Compound	Symmetry	System	Method	Eb of one added O atom [eV]	Change in cell volume induced by one extra oxygen atom [Å³]	ΔM_tot of the cell on adding one O atom [Bohr magnetons]
K6Gd4O9	C2/m	O_i center	r2SCAN meta-GGA	0.06	31.1	0.00